Computed values

Q: What does RPBE ΔSCF on r2SCAN+rVV10 geometries give for a Cl atom (bonded to Mo) of intact adsorbed MoOCl4 on bare Ir(111) (coverage 0.98 per nm²) (remark: its lab check passed, but had no case like this; partly dissociated, with a bond stretched by over 18%; at best metastable, as a reacted form is lower; a charge-transfer final state, so the main line may lie higher)?
A: The core-level Cl 2p3/2 binding energy (from the Fermi level, calibrated to one measured line) is 197.72 eV.

Task: estimate the r2SCAN on r2SCAN+rVV10 geometries result for a Hf atom (in C11H24HfN3; bonded to 3 N and 5 C, and to O of the surface) of reacted HfCp(NMe2)3 (turned into C11H24HfN3 (with H from the slab, on O)) on hydroxylated monoclinic ZrO2(-111) surface (4.5 bridging OH/nm²) (coverage 0.75 × 10¹⁴ cm⁻²) (remark: other products may be lower).
Answer: Bader charge of Hf (ground state) 2.37 e, Bader charge of Hf (with the core hole, counting its charge) 2.34 e and adsorbate's gain of Bader electrons with the core hole (which overstates the charge transfer) 0.17

Q: What does r²SCAN give for Ge on Si's site next to a vacancy of Si in beta-Si3N4 (P63/m) (charge -2, on the N site with 3 Si at 1.73 Å)?
A: The Bader charge of N (one atom 3.1 Å from the defect's centre) is -2.31 e, the Bader charge of Si (mean over 2 atoms 3.3 Å from the defect's centre) is 3.10 e, the Bader charge of N (mean over 2 atoms 3.4 Å from the defect's centre) is -2.34 e, the Bader charge of Si (mean over 2 atoms 3.9 Å from the defect's centre) is 3.09 e, the Bader charge of Si (mean over 2 atoms 4.3 Å from the defect's centre) is 3.10 e and the Bader charge of N (one atom 4.8 Å from the defect's centre) is -2.34 e.

Q: What does r2SCAN+rVV10 give for an inhibitor layer of diethyl disulfide (bound by Et2S2 → 2 C2H5S*) on pristine Mo(110) (supercell area of 1.54 nm²) (remark: this method missed its lab check on layers' densities and losses)?
A: The saturation coverage (until sites run out or further molecules gain over 2.1 eV less than the first) is 2.6 molecules per nm².

Task: estimate the r²SCAN result for the platinum-hydrogen pair (Pt_Si–H_i) in c-silicon (charge -1, C1 but nearly Cs symmetry, local vibrational mode: the highest of 3, mainly a stretch of Pt-H) (remark: the ground state's spin is unsure).
Answer: anharmonic fundamental wavenumber (along this mode alone) 1901 cm-1, anharmonic first-overtone wavenumber 3692 cm-1, anharmonic fundamental wavenumber (with D in place of H) 1370 cm-1, anharmonic H/D wavenumber ratio 1.387 and anharmonic change of the wavenumber (from the harmonic one) -5.5 %

Task: estimate the PBEsol ΔSCF on r2SCAN+rVV10 geometries result for OH-terminated amorphous SiO2 (4.1 OH nm⁻²) (remark: its lab check passed, but had no case like this; one small patch, and a learned potential made the glass; the surface is metastable, as it has a lower form).
Answer: core-level Si 2p3/2 binding energy (interior line, about 5 Å deep, from the vacuum level, calibrated to one measured line) 108.59 eV and core-level O 1s binding energy (interior line, about 5 Å deep, from the vacuum level, calibrated to one measured line) 538.16 eV

Task: estimate the B2GP-PLYP-D3(BJ)//ωB97X-D3(BJ) result for the gas-phase dissociative ionization e⁻ + TaCl4(NHtBu) → TaCl4⁺ + NHtBu + 2 e⁻ (remark: not checked against measurements).
Answer: thermochemical threshold energy at 0 K 10.69 eV

Task: estimate the a collision-limit estimate on ωB97M-V//PBE0-D3(BJ) result for the gas-phase reaction SnMe2(OMe)2 → SnMe2(OMe) + OMe (remark: not checked against measurements).
Answer: log10 of an upper bound on the high-pressure rate constant in s⁻¹ (200 °C) -17.6, log10 of an upper bound on the high-pressure rate constant in s⁻¹ (300 °C) -11.2 and log10 of an upper bound on the high-pressure rate constant in s⁻¹ (400 °C) -6.7

Task: estimate the r2SCAN+rVV10 result for Pca2₁ Hf0.5Zr0.5O2 with 12.5% V on cation sites and 6.25% N on anion sites (zero external stress, one Hf14Zr14V4O60N4 SQS supercell, one domain, index 1 for the long axis and 3 for the polar axis, pointing along P relative to fluorite).
Answer: clamped-ion piezoelectric constant e33 0.53 C/m², internal-strain part of the piezoelectric constant e33 -2.57 C/m² and clamped-ion elastic constant C33 444 GPa

Task: estimate the HSE06 on r2SCAN+rVV10 geometries result for wurtzite AlN co-doped with Ca (8.33% of cation sites) and Ta (4.17% of cation sites) (σ = 0, Al42Ca4Ta2N48 SQS (one configuration), homogeneous P reversal, wurtzite → h-BN-like → inverted wurtzite) (remark: not checked against measurements).
Answer: switching barrier 186.0 meV per formula unit

Task: estimate the scalar-relativistic MP2 result for an isolated pair of neutral Tc and Pb atoms (lowest electronic state found, relative to the separate atoms) (remark: not checked against measurements; lacks spin-orbit coupling, which matters here).
Answer: interaction energy (1.1 Å apart) 191.1 eV, interaction energy (1.2 Å apart) 125.8 eV, interaction energy (1.3 Å apart) 83.20 eV, interaction energy (1.4 Å apart) 54.71 eV, interaction energy (1.6 Å apart) 23.26 eV and interaction energy (1.8 Å apart) 8.471 eV

Task: estimate the r2SCAN + T-matrix and Boltzmann transport result for a boron dopant on a hafnium site in baddeleyite-type hafnia (1×10²⁰ cm⁻³ defects in the -1 charge state, B displaced on relaxation into an interstitial–vacancy-like pair, without phonon–carrier scattering) (remark: this method missed its lab check on dopants that give free carriers; the host's anharmonic force constants fit less well than usual).
Answer: mean phonon-defect scattering rate from the mass change alone (1.5 THz) 0.87 ns⁻¹, mean phonon-defect scattering rate from the mass change alone (2 THz) 2.6 ns⁻¹, mean phonon-defect scattering rate from the mass change alone (3 THz) 14 ns⁻¹, mean phonon-defect scattering rate from the mass change alone (4 THz) 39 ns⁻¹, mean phonon-defect scattering rate from the mass change alone (6 THz) 53 ns⁻¹ and mean phonon-defect scattering rate from the mass change alone (8 THz) 16 ns⁻¹

Task: estimate the RPBE on r2SCAN geometries result for the intrinsic stacking fault on (111) in Rh (Fm-3m).
Answer: fault energy 194 mJ/m²

Q: What does collision-limit rate theory on CCSD(T)//ωB97X-D3(BJ) give for the exchange reaction ScBr3(g) + AlCl3(g) → ScBr2Cl(g) + AlBrCl2(g) (remark: not checked against measurements; no saddle was found, and the real rate may be far lower; the pair may be trapped as a complex)?
A: The log10 of an upper bound on the rate constant in cm³ molecule⁻¹ s⁻¹ (100 °C, high-pressure limit) is -9.7, the log10 of an upper bound on the rate constant in cm³ molecule⁻¹ s⁻¹ (200 °C, high-pressure limit) is -9.7, the log10 of an upper bound on the rate constant in cm³ molecule⁻¹ s⁻¹ (300 °C, high-pressure limit) is -9.6 and the log10 of an upper bound on the rate constant in cm³ molecule⁻¹ s⁻¹ (400 °C, high-pressure limit) is -9.6.

Task: estimate the r2SCAN+rVV10//rev-vdW-DF2 result for the reaction CNH2* → NH2* + C* on Al/Ir-terminated IrAl(110) (remark: not checked against measurements).
Answer: reaction energy (each species adsorbed separately) 0.88 eV

Q: What does rev-vdW-DF2//r2SCAN+rVV10 give for the reaction [C6H6N]* + SiH2I2 → I* + [C6H6N]SiH2I* at a full inhibitor layer of aniline (bound by aniline → C6H6N* + ½ H2; 4.5 per nm²), less one molecule per cell, on clean (100)-oriented TiN surface (supercell area of 1.78 nm²) (remark: not checked against measurements)?
A: The transition-state energy (relative to the separated reactants) is 0.55 eV and the activation barrier (from the adsorbed state) is 1.24 eV.

Task: estimate the CCSD(T)//ωB97X-D3(BJ) result for the electron-induced heterolysis Sn(OH)4 → Sn(OH)3⁺ + OH⁻ in the gas phase (remark: not checked against measurements).
Answer: thermochemical threshold energy at 0 K 10.13 eV

Q: What does r²SCAN give for Σ3 (112)[1-10] symmetric tilt grain boundary of CsCl-structured NiAl with C in interstitial sites (areal solute density 1.24 atoms/nm²) (remark: not checked against measurements)?
A: The segregation energy from the same sort of site in bulk NiAl (negative if bound) (most stable site) is -1.19 eV.

Q: What does LAK on r2SCAN geometries give for an H atom (neighbours In at 2.02 Å (which has 4 O), In at 2.13 Å (5 O), In at 2.21 Å (5 O); nearest O at 2.83 and 2.85 Å) at an O vacancy holding one H (charge +1; as H on metal; the missing O was bonded to 3 In; nearest metals In at 2.1 Å, In at 2.1 Å, In at 2.2 Å, Zn at 2.9 Å and Ga at 3.4 Å) in InGaZnO4 quenched into the amorphous state at 3 K ps⁻¹ (remark: such values missed their lab check, which had only other elements; a learned potential made the glass)?
A: The quadrupole coupling C_Q of ²H is -0.029 MHz and the field-gradient asymmetry η is 0.45.

Task: estimate the RPBE//r2SCAN+rVV10 result for the removal of one surface atom as CuCl(g) on Cl-covered Cu(100) at a coverage of 11.8 Cl atoms/nm², starting from the clean surface (cell area 1.01 nm²) (remark: not checked against measurements; a rebuilt layer, which a real surface needn't reach; an upper bound).
Answer: removal energy (at the easiest site found, with any ligands taken from the surface) 2.19 eV

Q: What does r2SCAN+rVV10 give for the short-circuited Al(111)/Pca2_1-Hf0.5Zr0.5O2(001)/Al(111) heterostructure (8 cation planes thick, ordered alloy, fcc Al strained to fit the film, abrupt single-domain model, polarization counted from cubic fluorite, at the interface that the polarization points away from) (remark: not checked against measurements; the electrode is strained by up to 6.9%)?
A: The areal density of contacts from the film's O to the electrode's Al is 7.6 per nm², the shortest length of contacts from the film's O to the electrode's Al is 1.78 Å, the mean length of contacts from the film's O to the electrode's Al is 1.78 Å, the areal density of contacts from the film's Zr to the electrode's Al is 11.4 per nm², the shortest length of contacts from the film's Zr to the electrode's Al is 3.44 Å and the mean length of contacts from the film's Zr to the electrode's Al is 3.46 Å.

Task: estimate the PBE0-D3(BJ)//ωB97X-D3(BJ) result for gaseous GaH2Et (name: ethyldihydridogallium) (remark: not checked against measurements).
Answer: adiabatic ionization energy 8.62 eV, adiabatic electron affinity 0.19 eV and anion vertical detachment energy 0.82 eV

Q: What does ωB97M-V//ωB97X-D3(BJ) give for gaseous AsClBr (name: bromochloroarsenic) (remark: a ground state's spin is unsure)?
A: The As 4p share of the extra electron's orbital in the relaxed anion is 85 %, the Br 4p share of the extra electron's orbital in the relaxed anion is 7 %, the Cl 3p share of the extra electron's orbital in the relaxed anion is 6 % and the root-mean-square radius of the extra electron's orbital in the relaxed anion is 1.8 Å.

Q: What does r²SCAN give for an O vacancy holding one H in amorphous In-Ga-Zn oxide (In:Ga:Zn = 3:1:2) (charge -1, with H bonded to In at 1.70 Å, Zn at 1.81 Å, In at 2.41 Å, and 2.17 Å from the nearest O) (remark: a learned potential made the glass; this method's wavenumbers just missed their lab check)?
A: The highest harmonic wavenumber of H is 1989 cm-1 and the Bader charge of H is -0.39 e.

Task: estimate the r2SCAN-D4//PBE0-D3(BJ) result for the gas-phase reaction SiH2Me2 + H2O → SiHMe2(OH) + H2 (remark: not checked against measurements; the barrier from the reactants' complex may be much higher).
Answer: activation enthalpy at 298 K (one step, from separated reactants) 132.8 kJ/mol

Task: estimate the r2SCAN with HSE06 band edges + a polaron self-interaction correction result for an aluminum dopant on a silicon site in Si2ON2 (disilicon dinitride oxide) (Cmc2_1) (remark: this method missed its lab check on levels).
Answer: zero phonon line (electron capture at charge 0) 5.19 eV, relaxation energy (electron capture at charge 0) 0.99 eV, mean phonon energy (electron capture at charge 0) 95 meV, lower bound on the Huang Rhys factor (electron capture at charge 0) 10.4, classical barrier to nonradiative capture (electron capture at charge 0) 4.44 eV and emission width at 300 K (electron capture at charge 0) 0.74 eV

Q: What does r²SCAN give for wurtzite AlN with Sc on 16.7% of the cation sites, with the dopants filling whole columns along c (stress-free, Al40Sc8N48 cell, uniform polarization reversal through the layered hexagonal structure) (remark: the same calculation in r2SCAN+rVV10 missed its lab check; real films switch at far lower fields)?
A: The intrinsic coercive field from the path's steepest slope (forward) is 25.1 MV/cm and the intrinsic coercive field from the path's steepest slope (backward) is 25.1 MV/cm.

Q: What does binary-encounter-Bethe (BEB) theory on Hartree-Fock orbitals with an ωB97M-V threshold give for gaseous AlCl(OSiH3) (name: chloro(siloxo)aluminium) (remark: not checked against measurements)?
A: The electron-impact ionization rate coefficient (Maxwellian electrons, kT = 2 eV) is 3.5e-16 m³/s, the electron-impact ionization rate coefficient (Maxwellian electrons, kT = 3 eV) is 2.6e-15 m³/s, the electron-impact ionization rate coefficient (Maxwellian electrons, kT = 5 eV) is 1.6e-14 m³/s and the electron-impact ionization rate coefficient (Maxwellian electrons, kT = 10 eV) is 8.1e-14 m³/s.

Task: estimate the PBEsol + dilute-defect thermodynamics result for HfSi (Pnma) (0.2 at.% excess Si) (remark: the same calculation in r2SCAN missed its lab check on diffusion in compounds).
Answer: effective activation energy at 300 °C of diffusion by the Si vacancy, formation plus migration (along a) 7.38 eV, effective activation energy at 300 °C of diffusion by the Hf antisite-vacancy pair, formation plus migration (along a) 14.15 eV and effective activation energy at 300 °C of diffusion by the Si interstitial, formation plus migration (along a) 4.12 eV

Q: What does ωB97M-V//r2SCAN+rVV10 give for the reaction O-H* + SiMe2(C2H4CF3)(NMe2) → O-SiMe2(C2H4CF3)* + HNMe2 (SiMe2(C2H4CF3)(NMe2) = (dimethylamino)dimethyl(3,3,3-trifluoropropyl)silane) on amorphous Al2O3 surface with an OH density of 7.2 nm⁻² (supercell area of 1.11 nm²) (remark: not checked against measurements; one patch of a glass that a learned potential made; the slab has a lower form)?
A: The reaction energy (from the separated reactants to the separated products) is -1.32 eV.

Q: What does PBE0-D3(BJ) give for the gas-phase reaction GaCl2(OMe) → GaHCl2 + HCHO (remark: not checked against measurements)?
A: The activation enthalpy at 298 K (one step) is 157.3 kJ/mol and the activation entropy at 298 K and 1 bar (one step) is -14 J/(mol K).

Task: estimate the HSE06 (relaxed in HSE06) result for H interstitial in 5:1:6 (In:Ga:Zn) amorphous In-Ga-Zn oxide (E_F at CBM, ½H2 as reference state, 162-atom structure no. 3) (remark: a learned potential made the glass; not checked against measurements).
Answer: formation energy at the most stable site (charge +1) -1.38 eV and formation energy at the most stable site (charge -1, counting only the hydride at -1) 0.79 eV